| crystal | case | method | remark | result |
|---|---|---|---|---|
| β-Ga2O3(001) slab in vacuum (6 cation layers, bulk space group C2/m) | Miller indices referred to a 12.2 × 3.0 × 5.8 Å cell, 2×1 surface cell, 2 NH3 adsorbed per 37 Å² cell on each surface | r2SCAN+rVV10 | not checked against measurements; sensitive to the arrangement of H | average bond length of 1-fold cation-coordinated NH2 at the termination with the higher vacuum level 1.90 angstrom; atoms-in-molecules (AIM) charge averaged over NH2 species bonded to 1 cation on the face with the higher-lying vacuum level -0.53 e; mean d(cation–NH2) for NH2 bonded to 2 cations on the face with higher E_vac 1.99 angstrom; avg. Bader charge of 2-fold cation-coordinated NH2 on the slab face with higher E_vac -0.52 e; average M–O_3c bond length at the higher-vacuum-level surface 1.87 angstrom; average Bader charge of O bonded to 3 cations at the surface with the higher vacuum level -1.30 e |
| AbC AbC stacking configuration of the parallel PtSe2-on-SnS2 bilayer | stacking listed bottom to top, anions in uppercase, layers strained to a common in-plane lattice constant | LDA | not checked against measurements | valence-band maximum (VBM) vs. vacuum above the slab -5.633 eV; conduction band edge E_c relative to the vacuum level on the upper side -5.404 eV |
| the reaction SiI3N(C(CH3)(NCH(CH3)2))(CH(CH3)2)* → iPr-amd* + SiI3* on Ni-terminated δ-Ni2Si(100) (axes b < a < c) | iPr-amd: N,N'-diisopropylacetamidinate | harmonic transition-state theory on RPBE//rev-vdW-DF2 | a lower, chelated state may have been missed; the path may rise further; only an estimate, as no saddle converged; further bonds break past the saddle; the reactant is unbound in this method, so this means little | log10 of the rate constant of the forward reaction in s⁻¹ at 200 °C 11.9; log10 of the rate constant of the forward reaction in s⁻¹ at 300 °C 11.9; log10 of the rate constant of the forward reaction in s⁻¹ at 400 °C 12.0 |
| elementary step cyclo[CH2CH2CH2CH2CHCH]* → cyclo[CH2CH2CH2CHCHCH]* + H* on the Ru(0001) surface | - | r2SCAN+rVV10//rev-vdW-DF2 | the same calculation in rev-vdW-DF2 missed its lab check | intrinsic activation energy of the surface step, from the adsorbed reactant 0.10 eV; transition-state level on the energy profile, with the gas-phase reactant as zero -1.70 eV |
| amorphous In-Ga-Zn oxide (In:Ga:Zn = 1:3:2) | O atom (bonded to 2 In and 2 Ga; 3.96 Å from the defect) at an O vacancy (charge 0; the missing O was bonded to 2 Ga and 1 Zn; nearest metals Ga at 1.5 Å, Ga at 1.8 Å, Zn at 2.7 Å, Ga at 3.4 Å and Zn at 3.5 Å) | r2SCAN | not checked against measurements; a learned potential made the glass; with the core hole its sign may differ | initial-state chemical shift of the O 1s binding energy from its mean in the defect-free film 0.81 eV; initial-state O 1s core-level binding energy shift relative to the same atom in the defect-free structure -0.04 eV |
| amorphous Al2O3 with 7.2 OH per nm² | surface O atom (bonded to H and Al, and to S of the adsorbate; 0.5 Å below the adsorbate-free surface's top heavy atom) beside adsorbed atomic S, coverage 0.90 per nm² | r2SCAN ΔSCF on r2SCAN+rVV10 geometries | its lab check passed, but had no case like this; one small patch, and a learned potential made the glass; the surface is metastable, as it has a lower form; at best metastable, as a reacted form is lower | oxygen 1s ionisation energy referred to the adsorbate-free surface's vacuum level after calibration against a single measured line 538.79 eV; O 1s binding energy shift relative to the substrate peak 2.76 eV; O 1s CLS in the initial-state approximation, relative to the substrate peak 2.32 eV; O 1s XPS shift due to final-state effects, measured from the substrate's own peak 0.44 eV |
| a Si dangling bond (backed by one Ge, one O and one Si) near the interface of HfO2/SiO2 on Si0.75Ge0.25(001) strained to Si | 0.6 Å into the Si0.75Ge0.25 from interface 1, the upper (001) face of Si0.75Ge0.25 against SiO2, total charge 0, reaction: Si-H + HF → Si-F + H2 | HSE06 | one path at one site in one model; more than one step, with one saddle converged; not checked against measurements | TS energy vs. isolated neutral passivated site + HF(g) 1.44 eV |
| Hf-alloyed BaTiO3 perovskite with 7 Hf on the Ti sublattice per 8 formula units | single SQS cell clamped at its stress-free shape and volume, P4/m space group, pseudocubic setting with a ≤ b ≤ c, one domain, T = 0 K | PBEsol | the same calculation in r2SCAN+rVV10 missed its lab check; a very soft mode makes the permittivity uncertain along one axis; its symmetry isn't settled | mean zero-frequency dielectric permittivity ε(0) 218; static relative permittivity along the a axis 217; b-axis static dielectric constant 217; static dielectric tensor component ε_cc 219 |